Q: What does r2SCAN give for neutral interstitial Zr in NbZr$_4$N$_4$ in I4/m (calculated in a cell of 36 atoms)?
A: The density of states within about 0.4 eV of the Fermi level is 0.350 states/eV per atom.

Task: estimate the r2SCAN+rVV10 result for La substituting for Ba in BaV3O8 in P21/m (1 in 4) (remark: doubtful: it includes the strain energy of another functional's geometry).
Answer: substitution energy -0.15 eV

Task: estimate the HSEsol result for fcc iridium.
Answer: density of states within about 0.4 eV of the Fermi level 0.637 states/eV per atom

Q: What does HSE06 give for Ca-site Zr in SnAuYCa in F-43m (Zr doping level: 25%)?
A: The density of states within about 0.4 eV of the Fermi level is 0.472 states/eV per atom.

Task: estimate the r2SCAN result for Zn-site Ga in ZnAl$_2$Se$_4$ (zinc aluminum selenide) in P-42m (1 out of 8).
Answer: lattice constant a 5.453 Å, lattice constant c 5.684 Å, mean distance from the doped site to its 4 nearest neighbours 2.598 Å and change in volume per atom 0.933 %

Q: What does HSE06 give for Ni-site Pd (site 3 of 3) in Ni$_9$Y$_2$La in C2/m (1 out of 27)?
A: The substitution energy is -0.77 eV.

Q: What does LDA give for the (11-20) surface of TiMgN$_2$ in R-3m (film thickness 13.5 Å)?
A: The ionization potential is 4.34 eV.

Task: estimate the HSE06 result for the (010) surface of In$_2$Ba$_3$Ge$_2$ in Immm (film thickness 10.1 Å).
Answer: calculated band gap 0.00 eV